[a mean-field microkinetic model on RPBE//rev-vdW-DF2 (worse than guessing on published processes)] thermal ALD of HfSi on Si-terminated HfSi(210) (axes b < c < a) from Hf(N(CH3)2)3Cp, then SiH2I2, doses: 10 Pa for 2 s then 100 Pa for 10 s, with 5 s purges (remark: this model missed its lab check; the model has no sink for the precursor's carbon, so any that stays limits growth; no growth of HfSi; that may be false, as this functional puts deposition too far uphill): net Hf growth per cycle at 100 °C = 0.00 atoms/nm², net Si growth per cycle at 100 °C = 0.00 atoms/nm², net Hf growth per cycle at 200 °C = 0.00 atoms/nm², net Si growth per cycle at 200 °C = 0.00 atoms/nm², net Hf growth per cycle at 300 °C = 0.00 atoms/nm², net Si growth per cycle at 300 °C = 0.00 atoms/nm²
[r2SCAN on HSE06 geometries] baddeleyite-type hafnium(IV) oxide, La_{Hf}–Lu_{Hf} complex, charge -1, spin 1/2, about C1 symmetry, nucleus: Lu with 7 O at 2.13 to 2.47 Å, part of the defect, 2.14 Å from the atom with the most spin (remark: this charge is never the stable one): site spin magnetisation (Voronoi-cell integration) = 0.004 electrons